Simulation summary

| crystal | space group | system | functional | result |
|---|---|---|---|---|
| TiGeO4 | Cmmm | - | PBE | calculated largest E_g near the Fermi energy 1.250 eV; calculated HOMO-LUMO gap 1.250 eV |
| BiSbSeTe2 | #12 | isolated sheet, N = 3 layers | PBE0@PBE | calculated minimum vertical band gap 0.924 eV |
| Bi2MnSe2Te2 | #160 | isolated sheet, N = 2 layers | PBE+D3(BJ) | mean NN distance 2.867 Å; z_max − z_min of the atomic positions 23.53 Å; mean interlayer d-spacing 13.09 Å |
| AuSnY | #186 | point defect Cd_Au, Cd doping level: 16.7% | LDA | electronic DOS in a window of about ±0.4 eV centered on the Fermi energy 0.324 states/eV per atom |